Calculated properties

Formula, System, Method, Remark, Result
gas-phase dissociative ionization e⁻ + GeHEt → GeH⁺ + C2H5 + 2 e⁻, -, r²SCAN-D4//ωB97X-D3(BJ), not checked against measurements, thermochemical onset at 0 K 10.32 eV
clean α-Al2O3(0001) slab, "surface Al atom (bonded to 3 O, and to N of the adsorbate; 0.4 Å above the adsorbate-free surface's top heavy atom) beside intact adsorbed SiMe3(NHSiMe3), coverage 0.73 × 10¹⁴ cm⁻²", HSE06 ΔSCF on r²SCAN+rVV10 geometries, "its lab check passed, but had no case like this; its calibration, in a metal, may not carry over", "Al 2p3/2 BE (vs. E_vac of the adsorbate-free surface, one-point calibration to experiment) 78.32 eV"